Task: estimate the SevenNet-l3i5 (machine-learned potential) result for SrCaSb₂O₂Se₃ (#8).
Answer: ω_max(Γ) of the simulation cell 601.0 cm⁻¹

Q: What does AM05 give for Ba₈Zn₄N₄SbAs₂P (#8) (remark: doubtful: it includes the strain energy of another functional's geometry)?
A: The enthalpy of mixing ΔH_mix from the Pm end members Ba₄Zn₂N₂AsP and Ba₄Zn₂N₂SbAs is -0.017 meV/atom.

Task: estimate the r2SCAN result for substitutional phosphorus on the selenium site in ZnAlAsSe (#160) (1 out of 7).
Answer: calculated largest energy gap near the Fermi level 2.117 eV and calculated electronic gap between occupied and empty levels 0.000 eV

Task: estimate the PBEsol result for CaTl₂Br₄ (#12).
Answer: min. optical phonon freq. at Γ (imag. as negative) 27.50 cm⁻¹